Computed values

Q: What does PBE give for ordered TiW0.5Mo0.5Si2 in Pm, #6 (+2% biaxial strain in the (001) plane)?
A: The density of states N(E) averaged over approximately EF ± 0.2 eV is 0.464 states/eV per atom, the elastic strain energy is 10.42 meV/atom and the average of the two in-plane principal stresses (tension taken as positive) is 5.966 GPa.

Task: estimate the PET-OMAD-S (machine-learned potential) result for rock-salt titanium nitride in Fm-3m, #225 (+3% uniaxial strain along [001]).
Answer: elastic strain energy 12.74 meV/atom and σ (uniaxial, tension positive) 13.85 GPa

Q: What does LDA give for a sheet of GeSnSe4 (+0.8% biaxial strain in its plane) (remark: without LO-TO splitting)?
A: The highest phonon wavenumber at q = 0 (without LO–TO splitting) is 283 cm⁻¹.

Task: estimate the PET-MAD-S 1.6+D3(BJ) (machine-learned potential) result for Na3Li3Cl4I2 in P2/m (+1.5% biaxial strain in the (100) plane).
Answer: elastic strain energy 1.606 meV/atom and average of the two in-plane principal stresses (tension taken as positive) 0.746 GPa

Q: What does LDA give for MgIn2GeO6 in P-6m2, #187 (at 4 GPa)?
A: The average volume per atom is 11.3 Å³/atom.

Q: What does PBE give for VWO5 in I4mm, #107 (at 9 GPa)?
A: The average volume per atom is 15.7 Å³/atom.

Task: estimate the PBE result for HfNi2Si2 in I4/mmm, #139 (at 3 GPa).
Answer: average volume per atom 13.4 Å³/atom

Q: What does PBE+D3(BJ) give for zinc silicon nitride in R3m, #160 (at 6 GPa) (remark: without LO-TO splitting)?
A: The highest phonon wavenumber at q = 0 (without LO–TO splitting) is 1034 cm⁻¹.

Task: estimate the SCAN result for ordered LaGa0.5Al0.5O3 in C2/m, #12 (remark: doubtful).
Answer: directionally averaged hole effective mass (harmonic mean) 1.528 m_e

Task: estimate the PBE result for Sn3Sb4 in P6_3/m, #176.
Answer: ΔHf 0.18 eV atom⁻¹

Task: estimate the r2SCAN+D3(BJ) result for trigonal selenium in P3_221, #154 (+4.5% shear strain between [1-100] and [0001]) (remark: doubtful: it relaxed to a cell whose proportions differ from the given one's by over 8%).
Answer: electron effective mass m* 0.22 m_e

Q: What does PET-OMat-S (machine-learned potential) give for LuRh2InBi in I4mm?
A: The ΔHf is -0.30 eV atom⁻¹.